According to RPBE ΔSCF on r²SCAN+rVV10 geometries, a W atom (in ClOW; bonded to O and Cl, and to 3 W of the surface) of reacted WOCl4 (split into ClOW (on W) and 3 × Cl (on W)) on pristine tungsten (110) substrate (θ = 0.88 nm⁻²) (remark: its lab check passed, but had no case like this; other products may be lower; less sure for a transition metal in a compound) has a W 4f7/2 BE (vs. E_F, one-point calibration to experiment) of 31.49 eV and a binding energy offset of the tungsten 4f7/2 photoemission peak from the substrate's own peak of 0.10 eV.